Computed values

Y4CoIrPd (P2/m, #10) was studied in DFT (r2SCAN), where its average distance from Ir to its 8 nearest neighbors equals 2.947 Å and its average distance from Co to its 8 nearest neighbors equals 2.928 Å.